Simulation summary

HSE06 run on monoclinic Y₂VO₅ in C2/c, no. 15 (remark: doubtful) finished: calculated widest gap in the density of states around E_F = 2.779 eV
r2SCANh run on double perovskite Ba₂InSbO₆, Hg incorporated on the In sublattice (Hg_In), 1/4 substitution (remark: doubtful) finished: calculated widest gap in the density of states around E_F = 1.337 eV, M_tot per cell = 1 μB
r2SCAN run on triclinic NaCuZr₂F₁₁ in P-1, no. 2 finished: calculated widest gap in the density of states around E_F = 2.975 eV, calculated gap between the highest occupied and lowest unoccupied levels = 1.572 eV
HSE06 run on tetragonal Ca₈AuBi₅ in I-4, no. 82, neutral interstitial Bi (Biᵢ), 28-atom simulation cell finished: calculated widest gap in the density of states around E_F = 0.687 eV, calculated gap between the highest occupied and lowest unoccupied levels = 0.000 eV
PBEsol+D3(BJ) run on NaLi2InF6 in R3, Pb substituting for Li (site 1 of 2), 1 in 8 finished: calculated widest gap in the density of states around E_F = 3.766 eV, calculated gap between the highest occupied and lowest unoccupied levels = 0.000 eV
DSH run on Ca3Gd4O9 in R3 finished: calculated widest gap in the density of states around E_F = 6.378 eV, calculated gap between the highest occupied and lowest unoccupied levels = 6.378 eV, max. atomic spin moment m_s = 6.979 μB
HSE06 run on monoclinic Cd₃AsI₃ in Pm, no. 6, Ge incorporated on the As sublattice (Ge_As), 1/4 substitution (remark: doubtful: a hybrid seldom loses a moment, so this one has probably kept a false state from its start) finished: calculated widest gap in the density of states around E_F = 0.969 eV, calculated gap between the highest occupied and lowest unoccupied levels = 0.000 eV, M_tot per cell = 0.000 μB, max. atomic spin moment m_s = 0.000 μB
HSE06 run on tetragonal Mg₄Zn₁₁CdSe₁₆ in I-4m2, no. 119 finished: calculated widest gap in the density of states around E_F = 2.538 eV, calculated gap between the highest occupied and lowest unoccupied levels = 2.538 eV